Simulation summary

r²SCAN+rVV10 predicts that a neutral sulfur-site vacancy (site 4 of 4) in ordered Cd0.8Zn0.2S0.8Te0.2 [Imm2] (30-atom cell, from the pure elements) has a formation energy E_f of 3.3 eV. r2SCAN meta-GGA predicts that ordered Cd0.25Hg0.75Te(11-20) surface [R3m] (4.6 Å film) has an ionization energy of 5.3 eV. DFT (PBEsol) gives C2Nb4PSn(11-20) surface [P-6m2] (6.5 Å film) a vacuum work function of 4.0 eV. r2SCAN meta-GGA gives a silicon substitutional on bismuth (site 2 of 3) in Bi4La2Rh [P-4m2] (1 in 16) a DOS near EF (about ±0.4 eV) of 0.663 states/eV per atom. PET-MAD-S 1.6 (machine-learned potential) predicts that AlPd4(001) surface [P213] (6.6 Å film) has a surface energy γ of 1.7 J/m². WC gives a neutral barium-site vacancy (site 3 of 3) in ordered BaSe0.25Te0.75 [Pmmm] (32-atom cell, from the pure elements) (remark: doubtful: it includes the strain energy of another functional's geometry) a formation energy E_f of 6.7 eV. PET-MAD-S 1.6 (machine-learned potential) predicts that the (100) surface of SnSi4C [Imm2] (5.4 Å film) has a surface energy γ of 1.0 J/m². OFR2 predicts that a neutral W vacancy (next to 8 W) in VW3 [Fm-3m] (32-atom cell) has a DOS near EF (about ±0.4 eV) of 0.591 states/eV per atom. WC predicts that B2Fe2OsZr [Cmmm] has a DOS near EF (about ±0.4 eV) of 0.748 states/eV per atom, a spin polarization near EF of -31.96 % and a maximum atom-resolved spin moment of 1.124 μ_B. PET-OMat-S+D3(BJ) (machine-learned potential) predicts that a neutral aluminum-site vacancy (site 2 of 3) in ordered In0.25Al0.75P0.5As0.5 [Pm] (32-atom cell, from the pure elements) has a formation energy E_f of 3.1 eV. HSE06 hybrid DFT gives Na2MgSnSe4 [I-4] a calculated minimum direct energy gap of 2.657 eV and an orientationally averaged effective hole mass (harmonic average) of 0.623 m_0. r²SCAN+D3(BJ) predicts that a hafnium substitutional on bismuth (site 2 of 2) in BiO7Y3 [P-1] (1 in 4) (remark: doubtful) has a calculated widest gap in the density of states around EF of 1.749 eV.